Computed values

In-Ga-Zn oxide (amorphous, 1:2:1 metal atomic ratio), O atom (bonded to 2 Ga and 1 Zn; to 2 Ga and 2 Zn without the defect; 3.55 Å from the defect) at an O vacancy holding one H (charge -1; as H on metal; the missing O was bonded to 1 In, 2 Ga and 1 Zn; nearest metals Ga at 1.6 Å, In at 1.8 Å, Ga at 2.1 Å, Zn at 2.6 Å and Zn at 3.6 Å)
functional: HSE06 on r2SCAN geometries
remark: such values missed their lab check; a learned potential made the glass; metals trap two of the electrons, and in HSE06 such forms are almost never as stable as charge +1
C_Q(¹⁷O): 3.69 MHz

CH_S in free-standing monolayer 1T-HfS2
functional: HSE
stable charge state at midgap Fermi level: -1 e
highest accessible stable charge state q: 1 e
smallest stable q (signed): -1 e

Si vacancy near the pseudomorphic Si0.5Ge0.5/Si(001) interface, 3.5 Å into the Si0.5Ge0.5 from interface 1, at a site bonded to 2 Ge + 2 Si
functional: TASK
remark: one site in one model; the same calculation in HSE06 missed its lab check
0/-1 CTL relative to the Si0.5Ge0.5 VBM: 0.25 eV
-1/-2 CTL relative to the Si0.5Ge0.5 VBM: 0.27 eV

bare Cu(111), MoCl5 adsorbed on a full inhibitor layer of pyridine (bound by pyridine → C5H4N* + ½ H2; 4.7 per nm²), 1.48 nm² cell
functional: rev-vdW-DF2//r2SCAN+rVV10
remark: not checked against measurements; the adsorbed precursor is ionized, so this holds only at about one per cell
E_ads of the molecule (negative = bound): -2.05 eV

Si, H-Ge pair (H(i)–Ge(Si)), charge +1, atom: Ge with 1 H at 1.66 Å and 3 Si at 2.38 Å, part of the defect
functional: PBEsol ΔSCF on r2SCAN geometries
remark: such values missed their lab check; one k-point can split like atoms by about 0.3 eV; less sure, as charge may have moved towards the hole
Ge 2p XPS chemical shift vs. Ge on the Si site (q = 0): 0.87 eV

In-Ga-Zn oxide (amorphous, 3:1:1 metal atomic ratio), In atom (bonded to 5 O and 1 H; to 6 O without the defect; 2.03 Å from the defect) at interstitial H (charge -1; as H on metal; nearest metals In at 2.0 Å, In at 2.0 Å, In at 2.8 Å, In at 2.9 Å and In at 3.0 Å)
functional: r²SCAN
remark: not checked against measurements; a learned potential made the glass; usually not the lowest form at this charge; includes a lasting rearrangement of the glass; without the cell's charged background, about 0.2 eV higher per unit of positive charge; with the core hole its sign may differ
initial-state indium 1s core-electron binding energy minus its mean value in the film without defects: -0.06 eV
initial-state ΔBE(In 1s) vs. the same atom without the defect: 0.08 eV

a bilayer of WSSe (Se-W-S from the bottom) on WSSe (S-W-Se from the bottom) sliding from AbA BcB to AbA CaC stacking, sites lettered from the bottom, anions in capitals
functional: optB86b-vdW
remark: not checked against measurements; sensitive to the choice of valence shells
interlayer BE: 24.51 meV/Å²
barrier to relative in-plane translation of the layers: 13.89 meV per unit cell
barrier height per unit area along the sliding path: 1.536 meV/Å²
interlayer shear strength: 416 MPa

the intermediate in the aqueous cleavage of the Ge-Si bond of GeH(OH)2-SiH3 (a cluster model of SiGe) by HF2⁻, 3 further explicit waters, etchant at 1 mol/L, direct path with no adduct; at this point: with the bond broken and a new group on the center
functional: B3LYP-D4/C-PCM
r(Ge–Si_leaving): 4.249 Å
d(Ge–F) of the new bond: 1.784 Å
bond angle between the newly attached and departing groups: 72 °

missing O atom near the interface of amorphous SiO2 with amorphous InGaZnO4, atomistic model 2, 1.2 Å into the amorphous InGaZnO4 from interface 1, total charge +1, reaction: H in the O vacancy → the vacancy + H on a nearby anion
functional: HSE
remark: one path at one site in one model; the products have a lower arrangement; not checked against measurements
backward barrier: 0.71 eV
ΔE = E_final − E_initial: 0.62 eV

bulk SnO2 (P42/mnm) in which Nb substitutes for 4.17 mol% of the Sn (dopant density 1.1×10²¹ cm⁻³), periodic array of neutral dopants, at the undoped r2SCAN lattice, no spin-orbit coupling
functional: LAK on r2SCAN geometries
remark: not checked against measurements
computed band gap E_g of the undoped host: 2.197 eV

vitreous Ta2O5, one H2O molecule, at one cell's lowest site, centred 2.3 Å from the nearest atom of the undisturbed glass, closest contact H to O 1.75 Å
functional: r2SCAN on r2SCAN+rVV10 geometries
remark: not checked against measurements; a learned potential made the glass; for the intact gas, which may also react with the glass
energy of solution from the gas phase (negative if energetically favourable): -0.95 eV

vacuum-separated ZrO2 (101) slab containing 5 cation planes and constructed from the nonpolar orthorhombic structure (space group Pbcn), indexed on a 5.0 × 5.6 × 5.2 Å cell, bare
functional: r2SCAN+rVV10
remark: not checked against measurements; the Pbcn crystal isn't quite a minimum; the film left that phase as it relaxed, and what it became depends on the search
cation layer 1 effective coordination number (layers numbered from the higher-vacuum-level side): 5.6
cation layer 2 effective coordination number (layers numbered from the higher-vacuum-level side): 6.0
cation layer 3 effective coordination number (layers numbered from the higher-vacuum-level side): 6.3
cation layer 4 effective coordination number (layers numbered from the higher-vacuum-level side): 6.5
cation layer 5 effective coordination number (layers numbered from the higher-vacuum-level side): 5.7